crystal & symmetry & case & theory & ΔE$_f$ [eV] \\
\hline
Mg$_4$P$_2$Se & P4/mmm, no. 123 & neutral $\mathrm{V_{Mg}}$ center (next to 2 P and 2 Se), 28-atom simulation cell, with respect to the elemental phases & GGA-PBE & 1.97 \\